| crystal | symmetry | case | functional | workfunction [eV] |
|---|---|---|---|---|
| (102)-oriented Ag1 Nb1 surface | #129 | - | DFT (r2SCAN) | 4.1 |
| (111)-oriented Pd1 Y1 surface | #63 | - | DFT (r2SCAN) | 3.4 |
| Ir3Be2Al | P-3m1 | (10-12) surface | DFT (r2SCAN) | 4.6 |
| (10-14)-oriented Ge3 La1 surface | #166 | - | DFT (r2SCAN) | 3.9 |
| (001)-oriented FeB-type titanium monosilicide surface | #62 | - | DFT (r2SCAN) | 4.0 |
| PdSn2 | Cmce | (101) surface | DFT (r2SCAN) | 4.4 |
| (310)-oriented K1 O3 W1 surface | #221 | - | DFT (r2SCAN) | 3.3 |
| (011)-oriented Fe4 Ga1 Mn1 surface | #2 | - | DFT (r2SCAN) | 4.2 |